Within AM05, Mn4Rh4BiSb3 (P-43m) is found to have a calculated electronic band gap of 0.00 eV.
MoRu7 (Fmm2, orthorhombic) was studied in GGA-PBEsol, where its bulk resistivity at room temperature equals 11.3 μΩ·cm.
Within SevenNet-0 (machine-learned potential), Pb2IrO3 (Immm, orthorhombic) is found to have an E_form of -0.73 eV/atom.
Within LDA, As2SeSBr2 (Pm, monoclinic) is found to have a cell volume per atom of 24.0 Å³/atom.
VRuPt2 (P4/mmm) was studied in BLYP, where its total magnetic moment per atom equals 0.08 μ_B/atom.
Within r²SCAN, KAg2PSe4 (I-42m, tetragonal) is found to have a cell volume per atom of 26.1 Å³/atom.
Within PET-OMat-S (machine-learned potential), MoSi2-type AlAu2 (remark: without LO-TO splitting) is found to have a highest-frequency Γ mode without LO–TO splitting of 182 cm⁻¹.
Within GGA-PBEsol, ordered Ti4FeZn0.5Cd0.5 (I4/mmm, tetragonal) (+1.5% uniaxial strain along [001], other dimensions held) (remark: without LO-TO splitting) is found to have a highest-frequency Γ mode without LO–TO splitting of 334 cm⁻¹.
Within PBEsol+DMFT, Cs2KRhCl6 (Fm-3m, cubic) is found to have a largest long-lived d-shell local moment in the paramagnetic state of 0.000 Bohr magnetons and a largest equal-time local magnetic moment of any d shell of 1.079 Bohr magnetons.
Al2SSe2 (Cm, monoclinic) was studied in SevenNet-0 (machine-learned potential), where its cell volume per atom equals 24.7 Å³/atom.
Within MACE-MPA-0 (machine-learned potential), CaCuGa2Ge (I4mm) is found to have a Voigt–Reuss–Hill shear modulus of 29.68 GPa, a VRH Young's modulus of 76.29 GPa, an elastic constant C11 of 88.37 GPa, an elastic constant C12 of 30.44 GPa, an elastic constant C13 of 46.97 GPa and an elastic constant C33 of 121.3 GPa.
Experiment gives SiC (P63mc) a thermal conductivity of 5 W/(cm K) (4H), a thermal conductivity of 4.8 W/(cm K) (4H, single crystal, 5e+15 carriers per cm³, in the basal plane, 298 K, n-type, steady-state temperature difference) and a thermal conductivity of 345 W/(m K) (4H, single crystal, along c, 300 K, semi-insulating). Within r²SCAN, 4H-SiC is found to have a lowest Γ-point phonon frequency excluding acoustic modes (imaginary reported as negative) of 200.3 cm⁻¹, an orientation-averaged phonon thermal conductivity at room temperature of 403.7 W/(m·K), a lattice thermal conductivity perpendicular to the c axis at room temperature of 432.4 W/(m·K), a c-axis phonon thermal conductivity κph at room temperature of 346.4 W/(m·K) and an average κL at room temperature (isotopically pure) of 455.9 W/(m·K).
Within SevenNet-l3i5 (machine-learned potential), NbMoRu (P4/nmm, tetragonal) is found to have a lowest Γ-point phonon frequency excluding acoustic modes (imaginary reported as negative) of 86.52 cm⁻¹.
MoCu2 (Fd-3m, cubic) (on the lattice of MoNi2) was studied in GGA-PBEsol, where its electron-phonon coupling parameter equals 0.314 and its electronic mean free path ℓ at room temperature equals 5.261 nm.
ScBiO4 (C2/c) was studied in HSE (remark: doubtful), where its direction-averaged hole mass mh (harmonic mean) equals 4.460 m_e.
Sc2AlN3 (I4/mmm, tetragonal) was studied in GGA-PBEsol (remark: without LO-TO splitting), where its highest-frequency Γ mode without LO–TO splitting equals 710 cm⁻¹.